Calculated properties

crystal	symmetry	case	theory	remark	result
Pca2₁ ZrO<sub>2</sub> with 6.25% Sn on the cation sites	-	(001) thin film, in-plane biaxial strain -2%, one Zr<sub>30</sub>Sn<sub>2</sub>O<sub>64</sub> quasirandom supercell, homogeneous ferroelectric switching along the polar/spacer layer-exchange path	DFT-PBEsol	not checked against measurements	ferroelectric switching barrier 42.5 meV per formula unit; ΔE(reversed − initial), same dopant site occupancy 0.0 meV per formula unit; spontaneous polarization P<sub>s</sub> (half the switched charge along c) 59.6 μC/cm²
hydroxylated (101) face of α-cristobalite (SiO<sub>2</sub>) bearing 4.9 Q³ silanols per nm²	-	etch step (*O)2SiCl2 + HCl(g) → (*O)SiCl3 + *OH (HCl breaking the Si-O back bond; once the site has reacted with 1 HCl), 1.63 nm² surface cell	r2SCAN+rVV10	charges from the smooth valence density	net Bader charge on the Si atom involved in the reaction at the transition state 3.01 e; net Bader charge on the O atom involved in the reaction at the transition state -1.54 e; net Bader charge on the Cl atom involved in the reaction at the transition state -0.65 e; net Bader charge on the H atom involved in the reaction at the transition state 0.63 e
(100) facet of LiF	-	ligand transfer F* + SiH2Cl2 → Cl* + SiH2FCl, which hands Cl to a top Li atom (originally bonded to 5 F), 1.18 nm² surface cell	ωB97M-V//r2SCAN+rVV10	not checked against measurements	energy of adsorption before the reaction step (negative if bound) -0.34 eV; ΔE<sub>r</sub> from isolated reactants to desorbed products -0.19 eV; reaction energy from the separated reactants to the adsorbed products, before desorption -0.60 eV; product desorption energy 0.41 eV
α-Al<sub>2</sub>O<sub>3</sub>	R-3c	Hg substituting for Al (HgAl), overall spin moment 1 μB when the defect charge is 0, 0 μB when it is -1	HISS	-	total mass-weighted distortion ΔQ (0/-1) 4.32 amu^½ Å; largest single-atom relaxation between charge states 0 and -1 0.28 angstrom
non-crystalline In–Ga–Zn oxide with [In]:[Ga]:[Zn] = 1:4:1	-	In atom (bonded to 6 O at 2.10 to 2.32 Å), non-defective cell, melt-quench realization 4	HSE06 on r2SCAN geometries	such values missed their lab check, which had only other elements; a learned potential made the glass	nuclear quadrupole interaction constant C_Q(¹¹⁵In) 171 MHz
amorphous form of Ga<sub>2</sub>O<sub>3</sub>	-	O atom (bonded to 3 Ga; 2.50 Å from the defect) at an O vacancy with one H 2.4 Å away (charge -1; as H on metal; the missing O was bonded to 4 Ga; the metals nearest to the vacant site are Ga at 1.2 Å, Ga at 1.5 Å, Ga at 3.2 Å, Ga at 3.4 Å and Ga at 3.4 Å)	DFT-r2SCAN	such values missed their lab check; a learned potential made the glass; metals trap two of the electrons	oxygen-17 quadrupolar coupling C_Q 5.81 MHz; asymmetry η<sub>Q</sub> of the quadrupole coupling tensor 0.38
(0001) face of 4H-SiC with one hydrogen atom bonded to every surface silicon atom	-	etch step (*C)3Si• + SF4(g) → (*C)3SiF + SF3(g) (the dangling bond taking F from SF4), 0.98 nm² surface cell	r2SCAN+rVV10	on the hexagonally stacked one of this polytype's two terraces; charges from the smooth valence density	net Bader charge on the Si atom involved in the reaction at the transition state 2.33 e; net Bader charge on the S atom involved in the reaction at the transition state 2.38 e; net Bader charge on the F atom involved in the reaction at the transition state -0.68 e
hydroxylated monoclinic ZrO2(-111), with 4.5 bridging OH per nm²	-	ordered monolayer of the silanetriol C18H40O3Si (O-H* + R-Si(OH)3 → O-Si(OH)2R* + H2O, R = octadecyl)	r2SCAN+rVV10 on rev-vdW-DF2 geometries	not checked against measurements; the silanes aren't cross-linked; a small difference, which magnifies errors; at one density or more, includes a rearrangement of the surface; at one density or more, protons moved, so the layer isn't quite the equation's product	energy change per molecule added on taking the packing density from 2.25 to 4.51 per nm² (negative if energy is released) -2.1 eV
diamond cubic Si	-	Au–Te defect pair (AuSi–TeSi), charge +1, spin 1, about C3v symmetry, nucleus: Si with 4 Si at 2.34 to 2.36 Å, 5.79 Å from the atom with the most spin, mean of 3 alike	DD-PBE0 on HSE06 geometries	the ground state is unsure	∫(ρ↑ − ρ↓) dV over the atom's Voronoi cell 0.021 electrons
non-crystalline In–Ga–Zn oxide with [In]:[Ga]:[Zn] = 2:1:3	-	Zn atom (bonded to 4 O; 3.24 Å from the defect) at interstitial H (charge -1; as a hydroxyl; nearest metals Zn at 2.4 Å, Ga at 2.4 Å, Zn at 2.4 Å, Zn at 2.7 Å and Ga at 3.1 Å)	DFT-r2SCAN	such values missed their lab check; a learned potential made the glass; it may ionize in a larger cell; metals trap two of the electrons, and in HSE06 such forms are almost never as stable as charge +1; the sign means little, as η is near 1	⁶⁷Zn quadrupolar coupling constant C_Q -16.4 MHz; asymmetry η<sub>Q</sub> of the quadrupole coupling tensor 0.94
amorphous ternary oxide containing indium and gallium in a mole ratio of 1 to 2	-	Ga atom (neighbours O at 1.81, 1.95 and 1.96 Å; H at 1.51 Å; nearest metal Ga at 2.79 Å; 1.51 Å from the defect) at an O vacancy with one H 3.4 Å away (charge +1; as H on metal; the missing O was bonded to 1 In and 3 Ga; the metals nearest to the vacant site are Ga at 1.8 Å, Ga at 2.0 Å, Ga at 2.2 Å, In at 2.7 Å and Ga at 3.3 Å)	DFT-r2SCAN	not checked against measurements; a learned potential made the glass; without the cell's charged background, about 0.2 eV higher per unit of positive charge; with the core hole its sign may differ	initial-state Ga 1s core-level shift (CLS) from the mean Ga binding energy in the defect-free film -0.32 eV; Ga 1s binding energy shift in the initial-state approximation, relative to the same atom without the defect -0.52 eV
Ir(acac)(CO)<sub>2</sub>* → Ir(CO)<sub>2</sub>* + acac* on Ir(211) with 5.5 H per nm² preadsorbed	-	1.82 nm² cell, acac: acetylacetonate	harmonic transition-state theory on optB88-vdW//rev-vdW-DF2	the same calculation in rev-vdW-DF2 missed its lab check on clean surfaces' barriers; may be too fast, as any rise to the separated fragments isn't counted	base-10 logarithm of the reaction probability per incident gas molecule at 300 °C, if not blocked by the layer 0.0